Pt₂CuAl (P4/mmm, no. 123) was studied in HSE06, where its volume equals 13.8 Å³ per atom.
CoCuAl₄O₈ (F4̄3m, no. 216) was studied in r2SCAN, where its heat of formation equals -2.61 eV atom⁻¹.
Within HSE06, WCoCu₄ (F4̄3m, no. 216) is found to have a volume of 12.5 Å³ per atom.
Within HSE06, Hf₄CO (I4₁md, no. 109) is found to have a DOS near EF (about ±0.4 eV) of 0.303 states/eV per atom.
CrZn3Se4 (P-43m) (spins ferromagnetic) was studied in r2SCAN, where its magnetic moment per atom equals 0.50 μB per atom.
Within r2SCAN, Ga₂Al₂BSb₅ (R3m, no. 160) is found to have a heat of formation of -0.02 eV atom⁻¹.
Sr₂AuCuP₂ (P6̄m2, no. 187) was studied in HSE06 (remark: without LO-TO splitting), where its highest-frequency Γ mode without LO–TO splitting equals 253 1/cm.
HfZrV₂Se₈ (P2/m, no. 10) (under 3 GPa) was studied in rev-vdW-DF2, where its unit-cell parameter a equals 6.111 angstrom, its b equals 3.534 angstrom, its unit cell dimension c equals 11.59 angstrom, its theoretical density equals 6.655 g/cm3, its nearest-neighbor distance averaged over all atoms equals 2.573 angstrom and its d_min(Hf–first shell) equals 2.631 angstrom.
Cu₂HfSSe₂ (C2/m, no. 12) (+2.4% uniaxial deformation along [010]) was studied in HSE06, where its volume equals 20.6 Å³ per atom.
Pd5Ni4 (Immm) was studied in r2SCAN, where its unit-cell parameter a equals 2.717 angstrom, its b equals 8.085 angstrom, its unit cell dimension c equals 10.89 angstrom, its theoretical density equals 10.64 g/cm3, its nearest-neighbor distance averaged over all atoms equals 2.572 angstrom and its d_min(Pd–first shell) equals 2.550 angstrom.
Within r²SCAN+rVV10, Ta₅Mo₂ (C2/m, no. 12) is found to have a calculated bandgap of 0.00 eV.
Within PBEsol, Ba₄Rh₂AuZn (P6̄m2, no. 187) is found to have a volume of 36.2 Å³ per atom.
Cs2AgSbF6 (Fm-3m) was studied in HSE06, where its absorption edge at α = 10 μm⁻¹ equals 4.358 eV, its 589 nm reflectivity equals 6.127 %, its refractive index at 589 nm equals 1.658, its extinction coefficient at 589 nm equals 0.000, its refractive index at 193 nm equals 1.137 and its extinction coefficient at 193 nm equals 0.411.
GeSnC2 (P3m1) was studied in PBEsol, where its heat of formation equals 0.77 eV atom⁻¹.
Ni₆CuGe (P6̄m2, no. 187) (uniaxial ε_[11̄00] = +3%, ε⊥ = 0) was studied in PBEsol, where its calculated bandgap equals 0.00 eV.
Within rVV10, C₆H₂Ga₂Cl₂O₄ (P1̄, no. 2) (+0.8% uniaxial deformation along [100]) is found to have an E_strain of 0.016 meV/atom and a uniaxial stress (tension positive) of 0.033 GPa.
Within PET-OMAD-S (machine-learned potential), ordered ScIn₀.₈Ga₀.₂ (P4/mmm, no. 123) is found to have a bulk modulus B of 71 GPa.
HfZr₃S₃Se₅ (Cm, no. 8) was studied in PET-OMat-S+D3(BJ) (machine-learned potential) (remark: without LO-TO splitting), where its highest-frequency Γ mode without LO–TO splitting equals 317 1/cm.
alpha-tungsten monoboride (under 10 GPa) was studied in r2SCAN, where its unit-cell parameter a equals 3.105 angstrom, its unit cell dimension c equals 16.76 angstrom, its theoretical density equals 16.00 g/cm3, its nearest-neighbor distance averaged over all atoms equals 2.086 angstrom and its average nearest-neighbor distance at the 7-coordinate W site equals 2.330 angstrom. Experiment gives WB (α, MoB type, I41/amd) at ambient pressure a = 3.115, c = 16.93 Å. Experiment gives WB (δ, tetragonal, I41/amd) at ambient pressure a density of 15.74 g/cm³ (theoretical density).
Within mBEEF, MoCoGe (P6₃/mmc, no. 194) (under 6 GPa) is found to have a DOS near EF (about ±0.2 eV) of 1.021 states/eV per atom.
SrPdTl (P-62m) was studied in HSE06, where its volume equals 25.8 Å³ per atom.
Y₃Fe₂Co₆Ni (R3̄m, no. 166) was studied in PBEsol+SOC, where its DOS near EF (about ±0.4 eV) equals 1.252 states/eV per atom, its maximum site-projected spin moment equals 2.451 Bohr magnetons and its largest single-atom μ_orb (magnitude) equals 0.095 Bohr magnetons.
Na₂AgTlF₆ (R3, no. 146) (under biaxial strain of -1% in the (112̄0) plane) was studied in LDA, where its electron effective mass equals 0.56 m0.
MgPb₃S₂SeTe (I4mm, no. 107) was studied in TPSS, where its volume equals 28.2 Å³ per atom.